Crystal & Space group & System & Theory & Density of states within about 0.2 eV of the Fermi level [states/eV per atom] \\
\hline
Sn$_5$C$_3$Ge$_2$ & I-4m2, no. 119 & - & WC & 0.155 \\
TaZrVN3 & P-6 & on the lattice of TaNbVN3 & r2SCAN+SOC & 0.357 \\
AlAu$_5$In & P4/mmm, no. 123 & - & r²SCAN & 0.277 \\
Mo$_3$W$_2$ & R-3m, no. 166 & - & PBEsol & 0.529 \\